## Ba2FeSnO6 [P4/mmm]
r2SCAN meta-GGA results
remark: the magnetic order is undecided
net magnetic moment μ: 0.00 μB/atom

## ordered Na₀.₅Li₀.₅MoS₂ [P1̄]
r2SCAN meta-GGA results
net magnetic moment μ: 0.00 μB/atom

## Mo₄NaO₆ [P4/mbm]
r2SCAN meta-GGA results
net magnetic moment μ: 0.00 μB/atom

## PdCo₃H [Pm3̄m]
r2SCAN meta-GGA results
net magnetic moment μ: 1.12 μB/atom

## Ti2NbBr6 [P-1]
r²SCAN+rVV10 results
net magnetic moment μ: 0.00 μB/atom

## MnCuBr₄ [P2/m]
r²SCAN+U+rVV10 results
remark: the magnetic order is undecided
net magnetic moment μ: 0.00 μB/atom

## tetragonal HgO
r²SCAN+rVV10 results
net magnetic moment μ: 0.00 μB/atom

## BaZrF6 [P63/mmc]
DFT (PBE) results
net magnetic moment μ: 0.00 μB/atom

## Mg₆Y₂S₉ [P3̄1m]
DFT (PBE) results
net magnetic moment μ: 0.00 μB/atom

## SnInZnN₃ [C222]
r2SCAN meta-GGA results
net magnetic moment μ: 0.00 μB/atom

## TmO₂H₂Cl [P2₁/m]
optB86b-vdW results
remark: 4f moments left out
net magnetic moment μ: 0.00 μB/atom

## Fe4Rh5 [P4/mmm]
r2SCAN meta-GGA results
net magnetic moment μ: 2.07 μB/atom

## NiSr₂SeO₆ [Fm3̄m]
r2SCAN meta-GGA results
net magnetic moment μ: 0.00 μB/atom

## TaTl₃S₄ [P4̄3m]
HSEsol results
net magnetic moment μ: 0.00 μB/atom

## VOBr₂ [C2/c]
r²SCAN+U+rVV10 results
net magnetic moment μ: 0.25 μB/atom

## Si2O3Br2 [I41]
r2SCAN meta-GGA results
net magnetic moment μ: 0.00 μB/atom

## Sr₂BaCl₆ [I4/mmm]
r²SCAN+rVV10 results
net magnetic moment μ: 0.00 μB/atom

## CuRhS4 [P21/c]
r2SCAN meta-GGA results
net magnetic moment μ: 0.00 μB/atom

## Zr5FeAl4 [Cm]
r2SCAN meta-GGA results
net magnetic moment μ: 0.00 μB/atom

## NiCo₂Si [Fm3̄m]
r2SCAN meta-GGA results
net magnetic moment μ: 0.82 μB/atom

## Mo₃KTe₃F [P6₃/m]
r²SCAN+rVV10 results
net magnetic moment μ: 0.00 μB/atom

## Ca3Al6(BO3)8 [R3]
r2SCAN meta-GGA results
net magnetic moment μ: 0.00 μB/atom

## AlMoTi₂ [I4/mmm]
r2SCAN meta-GGA results
net magnetic moment μ: 0.00 μB/atom

## CrFe₃O₆ [R32]
r²SCAN+U results
net magnetic moment μ: 0.00 μB/atom